Calculated properties

## C18H38N4O7 in C2, monoclinic
r2SCAN+rVV10 results
elastic stiffness C46: -3.1 GPa